Calculated properties

crystal; case; theory; remark; A_dip(⁴⁷Ti) (A∥ = A_iso + 2A_dip) [MHz]
rutile titanium dioxide; Mo dopant on a Ti site (Mo_Ti), charge -1, spin 3/2, about D2h symmetry, nucleus: Ti with 6 O at 1.92 to 2.00 Å, 3.56 Å from the atom with the most spin, mean of 4 alike; DD-PBE0 on HSE06 geometries; "hardly checked against measurements for such a metal; the orbital term is left out, and may be large"; -0.28
wurtzite aluminum nitride; Ti dopant on an Al site paired with a Si dopant on an Al site (Ti_Al–Si_Al), charge +1, spin 1/2, about C1 symmetry, nucleus: Ti with 4 N at 1.95 to 2.06 Å, part of the defect and with the most spin; HSE06; "transition-metal guests' couplings missed their lab check; the orbital term is left out, and may be large"; 15.9